- a-InGaZnO4 (6.9 OH/nm²), surface In atom (bonded to 4 O, and to 2 F of the adsorbate; 1.3 Å below the adsorbate-free surface's top heavy atom) beside reacted MoF6 (turned into F6MoO (with O from the slab, on In and Zn)), adsorption density 0.86 nm⁻²: r²SCAN ΔSCF on r²SCAN+rVV10 geometries (remark: its lab check passed, but had no case like this; one small patch, and a learned potential made the glass; the surface is metastable, as it has a lower form; its calibration, in a metal, may not carry over; other products may be lower) E_B(In 3d5/2) (adsorbate-free surface E_vac = 0, calibrated to one experimental line) 449.88 eV
- bixbyite In2O3(111) fluorinated to 3.4 bridge-bonded F atoms nm⁻², surface In atom (bonded to 5 O and F; 1.3 Å below the surface's top heavy atom; one of 3 alike): HSE06 ΔSCF on r²SCAN+rVV10 geometries (remark: its lab check passed, but had no case like this; its calibration, in a metal, may not carry over) In 3d5/2 CEBE (vs. vacuum, calibrated to one measured line) 450.13 eV
- bare InP(110), surface In atom (bonded to 3 P, and to N of the adsorbate; 0.1 Å below the adsorbate-free surface's top heavy atom) beside the adsorbed product of the step SiMe3(NMe2) → SiMe3* + NMe2*, coverage 0.68 per nm²: HSE06 ΔSCF on r²SCAN+rVV10 geometries (remark: its lab check passed, but had no case like this; its calibration, in a metal, may not carry over; the product may have lower forms) E_B(In 3d5/2) (adsorbate-free surface E_vac = 0, calibrated to one experimental line) 448.77 eV